First-principles data

Bi2PdU [P4/nmm, No. 129] was studied in hybrid DFT (HSE06), where its calculated E_gap equals 0.00 eV.

Within r2SCANh, CdSr2SeO6 [Fm-3m, No. 225] (on the lattice of Ba2CdSeO6) is found to have a calculated E_gap of 1.45 eV.

Within r2SCAN-L, TaV2MgO6 [R3, No. 146] (remark: doubtful: the gap is so narrow that the bands may be crossed or inverted) is found to have a calculated E_gap of 0.06 eV.

Within DFT (r2SCAN), Te2O3F2 [P-1, No. 2] (+1.2% uniaxial strain along [100]) is found to have a calculated E_gap of 3.84 eV.